CaCo2Si2 (I4/mmm) by DFT (PBE) -> ρ 4.73 g/cm^3, E_hull (compound itself excluded from the hull) -40 meV atom⁻¹, crystal binding energy relative to isolated atoms 4.83 eV/atom, total density of states (TDOS) at E_F 0.40 per eV per atom
ordered Na0.5Li0.5MnCl3 (Pmn21) by r2SCAN meta-GGA -> ρ 2.64 g/cm^3, E_hull (compound itself excluded from the hull) 26 meV atom⁻¹, crystal binding energy relative to isolated atoms 3.47 eV/atom
LiBa3Rh (P63/mmc) by r²SCAN+rVV10 -> ρ 4.10 g/cm^3, E_hull (compound itself excluded from the hull) 18 meV atom⁻¹, crystal binding energy relative to isolated atoms 2.95 eV/atom, total density of states (TDOS) at E_F 0.75 per eV per atom
NaFeO3 (R-3) by r²SCAN+U -> ρ 3.81 g/cm^3
Sr2Mn2NiAs3 (P63/mmc) by r2SCAN meta-GGA -> ρ 5.27 g/cm^3, E_hull (compound itself excluded from the hull) 33 meV atom⁻¹, crystal binding energy relative to isolated atoms 3.81 eV/atom, total density of states (TDOS) at E_F 0.35 per eV per atom
SrPt2Ge2 (I4/mmm) by r2SCAN meta-GGA -> ρ 10.23 g/cm^3, crystal binding energy relative to isolated atoms 4.98 eV/atom, total density of states (TDOS) at E_F 0.37 per eV per atom
Mg3SbAs (P3m1) by r²SCAN+rVV10 -> ρ 3.82 g/cm^3, E_hull (compound itself excluded from the hull) 37 meV atom⁻¹, crystal binding energy relative to isolated atoms 2.86 eV/atom
Rb2AgF4 (Cmce) by r2SCAN meta-GGA -> ρ 4.38 g/cm^3, E_hull (compound itself excluded from the hull) -3 meV atom⁻¹, crystal binding energy relative to isolated atoms 3.43 eV/atom
NaNbN2 (P63/mmc) by r2SCAN meta-GGA -> ρ 4.99 g/cm^3, E_hull (compound itself excluded from the hull) 10 meV atom⁻¹, crystal binding energy relative to isolated atoms 5.25 eV/atom
MnRh2S4 (Fd-3m) by r2SCAN meta-GGA -> ρ 5.15 g/cm^3, E_hull (compound itself excluded from the hull) -6 meV atom⁻¹, crystal binding energy relative to isolated atoms 4.48 eV/atom
Pa2NiP2 (P63/mmc) by r2SCAN meta-GGA -> ρ 10.29 g/cm^3, E_hull (compound itself excluded from the hull) 9 meV atom⁻¹, crystal binding energy relative to isolated atoms 6.11 eV/atom, total density of states (TDOS) at E_F 0.48 per eV per atom
NaTl2Cl3 (I4/mmm) by r²SCAN+rVV10 -> ρ 5.16 g/cm^3, E_hull (compound itself excluded from the hull) 52 meV atom⁻¹, crystal binding energy relative to isolated atoms 3.10 eV/atom
CsDyZnSe3 (Cmcm) by r²SCAN+rVV10 -> ρ 5.61 g/cm^3, E_hull (compound itself excluded from the hull) -29 meV atom⁻¹ [experiment: density = 5.59 g/cm³ (orthorhombic, 153 K, X-ray density from lattice parameters)]
Li3Bi (I4/m) by DFT (PBE) -> ρ 4.04 g/cm^3, E_hull (compound itself excluded from the hull) 95 meV atom⁻¹, crystal binding energy relative to isolated atoms 2.29 eV/atom [experiment: Li3Bi (Fm-3m): density = 5.06 g/cm³]
MgMoO4·H2O (P-1) by DFT (PBE) -> ρ 3.03 g/cm^3, E_hull (compound itself excluded from the hull) -1 meV atom⁻¹, crystal binding energy relative to isolated atoms 5.01 eV/atom
Fe3V2SbO12 (Cc) by r²SCAN+U -> ρ 5.09 g/cm^3, E_hull (compound itself excluded from the hull) 43 meV atom⁻¹
Hf3Co2Si3 (Cmcm) by r2SCAN meta-GGA -> ρ 10.20 g/cm^3, E_hull (compound itself excluded from the hull) 10 meV atom⁻¹, crystal binding energy relative to isolated atoms 6.13 eV/atom, total density of states (TDOS) at E_F 0.50 per eV per atom
Na2Fe2O5 (Pbam) by r²SCAN+U -> ρ 3.91 g/cm^3, E_hull (compound itself excluded from the hull) 134 meV atom⁻¹, total density of states (TDOS) at E_F 0.17 per eV per atom
Y6Ni16Si7 (Fm-3m) by r2SCAN meta-GGA -> ρ 6.94 g/cm^3, E_hull (compound itself excluded from the hull) 29 meV atom⁻¹, crystal binding energy relative to isolated atoms 5.21 eV/atom, total density of states (TDOS) at E_F 0.69 per eV per atom
Li2OsVO6 (R3) by r²SCAN+U -> ρ 6.13 g/cm^3, E_hull (compound itself excluded from the hull) 67 meV atom⁻¹
Na3Au5Ga7 (C2), spin-paired calculation by r2SCAN meta-GGA -> ρ 8.53 g/cm^3, crystal binding energy relative to isolated atoms 2.97 eV/atom, total density of states (TDOS) at E_F 0.28 per eV per atom
GdPt2BeSi (I4mm) by DFT (PBE) -> ρ 11.91 g/cm^3, E_hull (compound itself excluded from the hull) 29 meV atom⁻¹, crystal binding energy relative to isolated atoms 5.57 eV/atom, total density of states (TDOS) at E_F 0.42 per eV per atom
Ba3EuBr4F4 (P4mm) by r2SCAN meta-GGA -> ρ 5.42 g/cm^3, E_hull (compound itself excluded from the hull) 12 meV atom⁻¹, crystal binding energy relative to isolated atoms 4.82 eV/atom
KLaCo2O6 (C2/c) by r2SCAN meta-GGA -> ρ 4.08 g/cm^3, crystal binding energy relative to isolated atoms 4.95 eV/atom
MgBe2F6 (C2) by DFT (PBE) -> ρ 2.01 g/cm^3, E_hull (compound itself excluded from the hull) 33 meV atom⁻¹, crystal binding energy relative to isolated atoms 5.08 eV/atom
AgCdF5 (C2/c) by r2SCAN meta-GGA -> ρ 4.87 g/cm^3, E_hull (compound itself excluded from the hull) 80 meV atom⁻¹, crystal binding energy relative to isolated atoms 2.87 eV/atom
NaZnPO4 (P21/c) by r2SCAN meta-GGA -> ρ 3.64 g/cm^3, E_hull (compound itself excluded from the hull) 42 meV atom⁻¹, crystal binding energy relative to isolated atoms 4.70 eV/atom
O3-type NaCrS2 by r²SCAN+rVV10 -> ρ 3.28 g/cm^3, E_hull (compound itself excluded from the hull) -111 meV atom⁻¹, crystal binding energy relative to isolated atoms 4.04 eV/atom [experiment: density = 3.3 g/cm³ (caswellsilverite, calculated from cell, X-ray)]
SrBeSi (P63/mmc) by r2SCAN meta-GGA -> ρ 3.19 g/cm^3, crystal binding energy relative to isolated atoms 3.75 eV/atom, total density of states (TDOS) at E_F 0.22 per eV per atom
Hf5Bi (P-62m) by r2SCAN meta-GGA -> ρ 13.52 g/cm^3, E_hull (compound itself excluded from the hull) 114 meV atom⁻¹, crystal binding energy relative to isolated atoms 5.67 eV/atom, total density of states (TDOS) at E_F 1.12 per eV per atom
Ni3Mn4ThO12 (Im-3) by r2SCAN meta-GGA -> ρ 6.85 g/cm^3, E_hull (compound itself excluded from the hull) 96 meV atom⁻¹, crystal binding energy relative to isolated atoms 5.40 eV/atom, total density of states (TDOS) at E_F 0.20 per eV per atom
ZnFe3O4 (C2/c) by PBE+U -> ρ 5.82 g/cm^3